Computed values

Calculations on the (001) face of Co<sub>2</sub>Sn<sub>13</sub> (No. 2) (NM calculation) with r2SCAN yield a vacuum work function of 4.12 eV.
With r2SCAN, we obtain for the (212) face of Nb<sub>3</sub>Mo (No. 123) a vacuum work function of 3.78 eV.
Calculations on the (20-1) surface of YMg5Pd6 (Cmmm) with r2SCAN yield a vacuum work function of 3.91 eV.
Calculations on the (001) face of Zr<sub>6</sub>C<sub>2</sub>O (No. 58) with r2SCAN yield a vacuum work function of 2.95 eV.
With r2SCAN, we obtain for the (111) surface of Ni23B6 (Fm-3m) a vacuum work function of 4.93 eV.
With r2SCAN, we obtain for the (112) face of Ca<sub>2</sub>Pt<sub>4</sub>GaGe<sub>3</sub> (No. 115) a vacuum work function of 4.10 eV.
Calculations on the (01-15) surface of Zr2Mn3Ni (R-3m) with r2SCAN yield a vacuum work function of 3.79 eV.
With r2SCAN+rVV10, we obtain for the (10-2) face of Sc<sub>5</sub>O<sub>7</sub> (No. 12) a vacuum work function of 2.74 eV.